DFT (r2SCAN) predicts that a neutral Ba vacancy in Ba4P2S (I41/amd) (28 atoms/cell) has a total spin moment per cell of 2 μB.
DFT (r2SCAN) predicts that a neutral N vacancy in TaN (I41md) (36 atoms/cell) has a total spin moment per cell of 1 μB and a highest spin magnetic moment among all atomic sites of 0.083 μB.
DFT (r2SCAN) predicts that a neutral Ba vacancy (next to 6 S) in Ba3OS2 (P-3m1) (24 atoms/cell) has a total spin moment per cell of 2 μB and a highest spin magnetic moment among all atomic sites of 0.166 μB.
PBEsol+SOC gives Pd substituting for Y (site 1 of 2) in cubic Y2O3 (Ia-3) (1 in 16) a total spin moment per cell of 0.996 μB, a highest spin magnetic moment among all atomic sites of 0.555 μB and a max. abs. orbital moment on a single atom of 0.130 μB.
r²SCAN+rVV10 predicts that Bi substituting for Fe in FeGa3 (P42/mnm) (1 in 8) (remark: doubtful: the moment doesn't fit the electron count, so bands are partly filled on this k-mesh) has a total spin moment per cell of 6.556 μB and a highest spin magnetic moment among all atomic sites of 1.517 μB.
DFT (LDA) predicts that a neutral K self-interstitial in KHBrI (Pm) (48 atoms/cell) (remark: doubtful) has a total spin moment per cell of 0.000 μB and a highest spin magnetic moment among all atomic sites of 0.000 μB.
PBEsol+SOC predicts that a Rh atom occupying a Cd lattice site in wurtzite-stannite Cu2CdSiS4 (1 out of 4) has a total spin moment per cell of 1 μB, a highest spin magnetic moment among all atomic sites of 0.564 μB and a max. abs. orbital moment on a single atom of 0.135 μB.
DFT (PBEsol) gives a Bi atom occupying a Ti lattice site in ilmenite-type NiTiO3 (7.14% Bi-doped) (remark: not the ground state) a total spin moment per cell of 27 μB and a highest spin magnetic moment among all atomic sites of 1.520 μB.